Computed values

Compound; Symmetry; System; Theory; Remark; Result
tetragonal Ga4ZnCu3Ca2; P-4m2; neutral Ca on the Ga site (Ca_Ga) (site 2 of 3), 30-atom supercell; DFT-r2SCAN; -; density of states within about 0.4 eV of the Fermi level 0.396 states/eV per atom
hexagonal Sc5Ge3; P6_3/mcm; -; WC; -; density of states within about 0.4 eV of the Fermi level 0.677 states/eV per atom
monoclinic HfY5P6; C2/m; -; DFT-r2SCAN; -; density of states within about 0.4 eV of the Fermi level 0.160 states/eV per atom
CuSn2S4; Fd-3m; neutral S-on-Cu antisite, 28-atom cell; DFT-r2SCAN; -; density of states within about 0.4 eV of the Fermi level 0.235 states/eV per atom
hexagonal Rh3BaGe2; P6/mmm; -; DFT-PBEsol; doubtful; density of states within about 0.4 eV of the Fermi level 0.394 states/eV per atom
rocksalt chromium nitride; -; Zn substituting for Cr (Zn_Cr), 1 out of 16; HSE03; not the ground state; "density of states within about 0.4 eV of the Fermi level 0.230 states/eV per atom; spin polarisation near the Fermi level 99.61 %; net spin moment of the cell 44 μB; largest spin moment on one atom 2.674 μB"
cubic Ir7W; Fm-3m; -; vdW-DF-C09; -; density of states within about 0.4 eV of the Fermi level 0.735 states/eV per atom
tetragonal AlRh3; I4/mmm; Ge substituting for Al (Ge_Al), 1 out of 8; r2SCAN+rVV10; -; density of states within about 0.4 eV of the Fermi level 0.821 states/eV per atom
LaZnIn; P31m; Cd substituting for Zn (next to 3 In and 6 La), 1 in 9; r2SCAN+D3(BJ)-ATM; -; density of states within about 0.4 eV of the Fermi level 0.623 states/eV per atom
tetragonal In5NiMg; P4/mmm; -; DFT-PBEsol; -; density of states within about 0.4 eV of the Fermi level 0.433 states/eV per atom
cubic Cr23C6; Fm-3m; Zr substituting for Cr (Zr_Cr) (12-fold site), 1 out of 23; DFT-HSE06; -; density of states within about 0.4 eV of the Fermi level 0.487 states/eV per atom
tetragonal AlFe2Ge; P4/mmm; -; DFT-HSE06; -; "density of states within about 0.4 eV of the Fermi level 0.298 states/eV per atom; spin polarisation near the Fermi level -66.97 %; largest spin moment on one atom 0.463 μB"
half-Heusler NiErSb; -; -; PBEsol+SOC; -; "density of states within about 0.4 eV of the Fermi level 1.947 states/eV per atom; largest spin moment on one atom 2.493 μB; largest orbital moment on one atom, in size 3.246 μB"
hexagonal Zr5Si4; P6_3/mcm; In substituting for Si (In_Si) (13-fold site), 1 out of 16; vdW-DF-cx; -; density of states within about 0.4 eV of the Fermi level 0.578 states/eV per atom
delta-Ni2Al3; -; -; SCAN; -; density of states within about 0.4 eV of the Fermi level 0.275 states/eV per atom
La3Au2Ag3; P-62m; neutral H interstitial, 24-atom cell; DFT-HSE06; -; density of states within about 0.4 eV of the Fermi level 0.571 states/eV per atom
hexagonal ZnPtZr; P-62m; -; DFT-PBEsol; -; density of states within about 0.4 eV of the Fermi level 0.618 states/eV per atom
tetragonal Mo5W2Ta; P4_2/mmc; -; HISS; -; density of states within about 0.4 eV of the Fermi level 0.340 states/eV per atom
Pt3AuSb8; R-3; -; HISS; -; density of states within about 0.4 eV of the Fermi level 0.240 states/eV per atom
monoclinic Al6Cu6Ti; C2/m; -; vdW-DF-cx; -; density of states within about 0.4 eV of the Fermi level 0.323 states/eV per atom
tetragonal GaCuPt2; I4/mmm; -; TM; -; density of states within about 0.4 eV of the Fermi level 0.267 states/eV per atom
tetragonal PtCaN; P4_2/mmc; -; HSEsol; -; density of states within about 0.4 eV of the Fermi level 0.238 states/eV per atom
monoclinic Co4IrRu2Ti; C2/m; Fe substituting for Co (Fe_Co) (site 1 of 3), 1 out of 16; HISS; doubtful: the cells may be in different spin or electronic states, so their differences needn't come from the stated change; "density of states within about 0.4 eV of the Fermi level 0.329 states/eV per atom; net spin moment of the cell 35.89 μB"
2H-niobium diselenide; -; Zr substituting for Nb (Zr_Nb), 1 out of 8; N12; doubtful: the cells may differ in a second way, such as a distortion that only some of them made, so their differences needn't come from the stated change; density of states within about 0.4 eV of the Fermi level 0.676 states/eV per atom